Calculated properties

Sc<sub>2</sub>Pt<sub>3</sub>Si<sub>2</sub> (Pbam, no. 55) (relaxed using the r2SCAN functional, c the shortest axis and b the longest) was studied in LAK + Boltzmann transport with a constant relaxation time (remark: the same calculation in r2SCAN missed its lab check on Hall coefficients for a constant mean free path; the mean Hall coefficient's sign depends on the scattering that is assumed; so anisotropic that a polycrystal's value can lie far from the mean), where its initial slope dρ_H/dB of the ordinary Hall resistivity for B ∥ a at 295 K (negative if electron-like) equals 22.2 ×10⁻¹⁰ m³/C, its ordinary Hall coefficient for B ∥ b and ω<sub>cτ</sub> ≪ 1 at 295 K (R<sub>H</sub> < 0 for electrons) equals -10.4 ×10⁻¹⁰ m³/C, its low-field ordinary R<sub>H</sub> (295 K, H ∥ c) equals -4.16 ×10⁻¹⁰ m³/C and its ordinary R<sub>H</sub> at 295 K (low-field limit, directional average, negative if electron-like) equals 2.53 ×10⁻¹⁰ m³/C.
filled skutterudite LaPt<sub>4</sub>Ge<sub>12</sub> (structure optimized with r2SCAN) was studied in LAK + Boltzmann transport with a constant mean free path (remark: the same calculation in r2SCAN missed its lab check), where its ordinary Hall coefficient R<sub>0</sub> in the weak-field limit at 295 K (negative for electron-like carriers) equals 2.93 ×10⁻¹⁰ m³/C.